DFT results

compound	symmetry	case	functional	remark	result
reaction Al(CH3)(Cp)* → Al(Cp)* + CH3* on Al/Sc-terminated Al3Sc(111)	-	-	RPBE//rev-vdW-DF2	this method puts whole depositions too far uphill	reaction energy relative to isolated adsorbed species, without coadsorbate interactions -0.35 eV
oxygen vacancy occupied by one hydrogen atom in amorphous InGaZnO4 (quench rate 3 K/ps)	-	-	HISS	a learned potential made the glass; not checked against measurements; leaves out sites that trap nothing; some of its traps are shallow in r2SCAN, and may ionise in a larger cell	site-to-site variation (standard deviation) of the +1/-1 defect level 0.31 eV; standard deviation of the (+1/-1) charge transition level over sites, after any downhill hop in each charge state 0.26 eV
α-quartz SiO2	P3_221	As–vacancy complex (As_Si–Va_O), charge -1, atom: Si with 3 O at 1.65 to 1.68 Å and 1 As at 2.60 Å, 1.6 Å from the defect	PBEsol ΔSCF on r²SCAN geometries	such values missed their lab check; the frozen core may make Si's shifts 10 to 20% too large	change in silicon 2p binding energy from its perfect-crystal value -2.57 eV
Ta solute at the bcc Mo Σ5 (001) twist grain boundary	-	most energetically favourable site, 1 impurity atom per 0.99 nm²	r²SCAN	-	nearest Mo neighbor distance of the Ta solute 2.71 Å; Ta solute charge from Bader analysis 0.73 e; tantalum solute atomic volume from Voronoi analysis 17.8 Å^3